Crystal & Symmetry & Case & Functional & Remark & Result \\
\hline
PbHgSe2 & C2/m & - & PET-MAD-S 1.6 (machine-learned potential) & - & formation energy per atom -0.38 eV/atom \\
TaNb3Co4P4 & Pm & at 3 GPa & optB88-vdW & - & mean density of states in a window of roughly ±0.4 eV centred on EF 0.699 states/eV per atom \\
trigonal InGaAsSb & P3m1, No. 156 & - & DFT (LDA) & - & mean density of states in a window of roughly ±0.2 eV centred on EF 0.118 states/eV per atom \\
rhombohedral Na2ScInCl6 & R3, No. 146 & R3 order with 25% unlike pairs & DFT (r2SCAN) & doubtful: it includes the strain energy of another functional's geometry & energy measured from that of the R3 ordering with an unlike-pair fraction of 100% -4.874 meV atom⁻¹ \\